At the optB88-vdW//rev-vdW-DF2 level, the reaction CH3OH* → CH3* + OH* on Mo(110) precovered with 2.3 (EtCp) per nm² (1.75 nm² cell) (remark: not checked against measurements) shows a ΔE of reaction with adsorbates at infinite separation of -1.82 eV.